First-principles data

orthorhombic CuMnTe2 (Pca21) was studied in r2SCAN, where its highest magnetic moment on any atom equals 4.20 μ_B, its J_s equals 0.42 T, its Fermi-level spin polarization magnitude equals 100 % and its ferromagnetic stabilization energy relative to the lowest competing magnetic order equals 61 meV per magnetic atom.
trigonal Li4Ir3SnC (P3m1) was studied in r2SCAN, where its enthalpy of formation equals -0.17 eV atom⁻¹.
cubic Ti2MnRh (Fm-3m) (double counting: fixed, kelvin: 600) was studied in PBEsol+DMFT at 600 K with a fixed double counting, where its magnetic-ion character at the poorer band edge in DMFT, set to 0 if gapless or if a wide band determines the gap equals 0.0 %.
cubic CsTlCl3 (Fm-3m) (gap: HSE06, wavelength: 1064, thickness: 500) was studied in r2SCAN+rVV10 with independent particles and HSE06's gap, at 1064 nm, where its refractive index n at 1064 nm (below the direct band gap) equals 2.17 and its birefringence at 1064 nm (if below the direct band gap) equals 0.000.
tetragonal NbBe12 (I4/mmm) was studied in r2SCAN, where its ρ equals 2.97 g/cm³, its decomposition energy (negative if stable) equals -6 meV atom⁻¹, its E_coh equals 4.16 eV atom⁻¹ and its total DOS at the Fermi energy equals 0.19 per eV per atom. When it is measured, the density is 2.881 g/cm³ (X-ray density).
rhombohedral MgBe4SiP2 (R-3m) was studied in r2SCAN, where its magnetization M equals 0.00 Bohr magnetons per atom.
K2IrTlH6 (Fm-3m) was studied in r2SCAN, where its mean atomic volume equals 14.1 Å^3/atom.
orthorhombic KMn2O3 (Cmc21) was studied in r2SCAN+U, where its ρ equals 3.60 g/cm³ and its total DOS at the Fermi energy equals 0.24 per eV per atom.